Computed values

Crystal, Symmetry, Case, Theory, Remark, Ideal work of separation to form two relaxed surfaces [J/m²]
Ir, #225, "cleavage fracture on a (111) plane decorated with Nb_Ir substitutional defects, Nb coverage 3.91 atoms nm⁻² or 1 per 4 primitive 1×1 cells, no net cell charge, cleavage through a 2.22 Å interlayer gap", r2SCAN meta-GGA, not checked against measurements, 5.18
Cu, Fm-3m, "cleavage through a sheet of Ag on Cu sites in the (111) plane, 6.03 Ag per nm² or 1 per 3 primitive cells of the plane, neutral cell, cut between atomic planes 2.06 Å apart", r2SCAN+rVV10 on r2SCAN geometries, not checked against measurements, 3.20